When Zn_i^{×} in SnGa3Zn4La2 (space group P-4m2) (30-atom cell) is calculated with r2SCAN, the max. displacement of host atoms is 0.956 Å.
We ran r2SCAN on Cu_i^{×} in CuRaB2O5 (space group C2) (27-atom cell) and found that its max. displacement of host atoms is 0.442 Å.
When a neutral Ba interstitial in BaMg6Zn4 (space group P-6m2) (33-atom cell) is calculated with r2SCAN, the max. displacement of host atoms is 2.505 Å.
When a neutral O interstitial in WMo14Al (space group P4/mmm) (32-atom cell) is calculated with r2SCAN, the max. displacement of host atoms is 0.345 Å.
When Se_i^{×} in Ga2Se3 (gallium(III) selenide) (space group C2/m) (30-atom cell) is calculated with r²SCAN+D3(BJ), the max. displacement of host atoms is 0.745 Å.
When He_i^{×} in RbC (space group Pnma) (32-atom cell) is calculated with HSE06, the max. displacement of host atoms is 0.137 Å.
When Ga_i^{×} in Ga4Pt3IrLa2 (space group P-4m2) (30-atom cell) is calculated with r2SCAN, the max. displacement of host atoms is 2.288 Å.
We ran r2SCAN on H_i^{×} in ordered CaSe0.8Te0.2 (space group I4/m) (30-atom cell) and found that its max. displacement of host atoms is 0.073 Å.
When Pd_i^{×} in In2Pd (space group I4/mcm) (24-atom cell) is calculated with r2SCAN, the max. displacement of host atoms is 0.729 Å.
When O_i^{×} in AlSeO4F (space group P-1) (28-atom cell) is calculated with HSE06, the max. displacement of host atoms is 0.936 Å.
We ran r2SCAN on Na_i^{×} in Na2SnF6 (sodium hexafluorostannate) (space group P42/mnm) (36-atom cell) and found that its max. displacement of host atoms is 0.378 Å.
When Sb_i^{×} in IrBaSbO6 (space group P312) (27-atom cell) is calculated with r2SCAN, the max. displacement of host atoms is 2.914 Å.
When Vac_Al^{×} (10-fold site) in AlSr (space group Cmcm) (32-atom cell) is calculated with r2SCAN, the max. displacement of host atoms is 0.114 Å.
We ran r²SCAN+rVV10 on O_i^{×} in ordered MoS0.75Se0.5Te0.75 (space group Pm) (24-atom cell) and found that its max. displacement of host atoms is 0.617 Å.
We ran r2SCAN on Li_i^{×} in PtTiSi (space group Pnma) (24-atom cell) and found that its max. displacement of host atoms is 0.287 Å.
When Mg_i^{×} in Zn4Mg8Sr (space group C2/m) (26-atom cell) is calculated with r2SCAN, the max. displacement of host atoms is 2.416 Å.
When a neutral O vacancy (next to 1 Fe) in LiFePb2O6 (space group R3) (40-atom cell) is calculated with r2SCAN, the max. displacement of host atoms is 0.550 Å.
When Vac_O^{×} (4-fold site) in CdSr2TeO6 (space group C2/m) (30-atom cell) is calculated with r2SCAN, the max. displacement of host atoms is 0.545 Å.
We ran r2SCAN on H_i^{×} in TiGeO4 (space group Cmmm) (24-atom cell) and found that its max. displacement of host atoms is 0.205 Å.
We ran rVV10 on B_i^{×} in WNb3S8 (space group Cm) (36-atom cell) and found that its max. displacement of host atoms is 0.156 Å.
When Si_i^{×} in ordered Ge0.125Si0.875 (space group Pmn21) (32-atom cell) is calculated with r2SCAN, the max. displacement of host atoms is 1.371 Å.
When Ge_i^{×} in Al2MgGeN4 (space group Pm) (32-atom cell) is calculated with r2SCAN, the max. displacement of host atoms is 1.232 Å.
We ran r2SCAN on In_i^{×} in ordered InAs0.4Sb0.6 (space group C2/m) (30-atom cell) and found that its max. displacement of host atoms is 0.690 Å.
We ran r2SCAN on C_i^{×} in Cu8Pt (space group I4/mmm) (27-atom cell) and found that its max. displacement of host atoms is 0.123 Å.
When H_i^{×} in tetragonal germanium phosphide (32-atom cell) is calculated with r2SCAN, the max. displacement of host atoms is 0.731 Å.
When H_i^{×} in SnCdPb3S5 (space group Cm) (30-atom cell) is calculated with r2SCAN, the max. displacement of host atoms is 0.347 Å.
When a neutral N interstitial in Th3N4 (space group R-3m) (28-atom cell) is calculated with r2SCAN, the max. displacement of host atoms is 0.273 Å.
When a neutral H interstitial in Ca3UO6 (space group R-3) (40-atom cell) is calculated with PBEsol, the max. displacement of host atoms is 0.316 Å.
We ran HSE06 on a neutral O interstitial in Zn6SSe5 (space group Pmm2) (24-atom cell) and found that its max. displacement of host atoms is 0.684 Å.
When H_i^{×} in Y5La3S8 (space group R-3m) (32-atom cell) is calculated with r2SCAN, the max. displacement of host atoms is 0.119 Å.
We ran r²SCAN+D3(BJ) on Zr_i^{×} in ordered Hf0.75Zr0.25SSe (space group P2/m) (24-atom cell) and found that its max. displacement of host atoms is 0.090 Å.
When O_i^{×} in TaCa3O6 (space group R-3) (40-atom cell) is calculated with r2SCAN, the max. displacement of host atoms is 0.596 Å.